DFT results

ScAgGe(10-10) surface in P-62m, film thickness 9.8 Å / rev-vdW-DF2 / mean density of states in a window of roughly ±0.2 eV centred on E_F: 0.577 states/eV per atom
Mg3Au, (0001) film, ~8 Å thick, outermost Mg replaced by Al / r²SCAN / mean density of states in a window of roughly ±0.2 eV centred on E_F: 0.295 states/eV per atom
In5P3Bi2 in I-4m2 / r²SCAN (remark: doubtful) / mean density of states in a window of roughly ±0.4 eV centred on E_F: 0.048 states/eV per atom
1T-CrTe2, sheet, 3 monolayers / DFT-LDA / electron work function: 5.43 eV
L10 PdHg, point defect V_Hg^{0}, in the palladium-rich limit, using a cell of 32 atoms / GGA-PBE / formation enthalpy: 0.50 eV
ZnCdSiGeO6 in R3 / GGA-PBEsol / enthalpy of formation: -1.79 eV/atom
BeNi in R-3m / GGA-PBEsol / cell volume per atom: 8.7 A^3/atom
MgAl2O4 in R3m, point defect Hg_Al (4-fold site), site fraction 1/8 / PET-OMat-S (machine-learned potential) / substitution energy E_sub: 7.62 eV